According to DFT-r2SCAN, intermetallic NbMnFeGa in P-43m (on the lattice of VMnFeGa) (remark: doubtful: the cells may be in different spin or electronic states, so their differences needn't come from the stated change) has a density of electronic states g(E) within roughly 0.4 eV on either side of the Fermi level of 0.678 states/eV per atom, a spin polarisation near the Fermi level of -18.97 % and a largest on-site spin moment of 2.736 Bohr magnetons.